[mBJ] RbO4Cl in F-43m: theoretical smallest direct gap = 8.962 eV
[r²SCAN+D3(BJ)] BiBr in C2/m, no. 12: hole mass (harmonic mean over directions) = 0.457 m_e
[SevenNet-l3i5+D3(BJ) (machine-learned potential)] Mo4S5Se3 in Pm, Pm order with 55% unlike pairs: energy relative to the Pm order with 50% unlike pairs = -5.213 meV/atom
[optB88-vdW] BaCdAsF in P4/nmm, no. 129: theoretical band gap = 1.0 eV
[DFT-LDA] AuInSn in Cm, +2% biaxial strain in the (001) plane: lattice constant a = 15.66 Å, lattice constant b = 4.705 Å, lattice constant c = 6.420 Å, density = 10.09 g/cm³, mean distance to the nearest neighbour = 2.818 Å, shortest distance from Au to its first shell of neighbours = 2.793 Å
[DFT-LDA] HfSSe in P3m1, no. 156, +4.5% shear strain between [1-100] and [11-20] (remark: without LO-TO splitting): highest zone-center phonon frequency = 312 cm⁻¹
[DFT-LDA] ordered Sn0.25Si0.75 in P3m1, no. 156, +3.6% uniaxial strain along [1-100], other dimensions held: lowest optical phonon at the zone centre (negative if imaginary) = 72.41 cm⁻¹
[DFT-LDA] Al2GeSiO7 in Cm, no. 8: volume = 10 Å³ per atom